Calculated properties

formula & symmetry & method & Ir–F nearest-neighbor distance [Å] & K–F nearest-neighbor distance [Å] \\
\hline
F5 Ir1 K1 & No. 15 & r2SCAN meta-GGA & 1.92 & 2.69 \\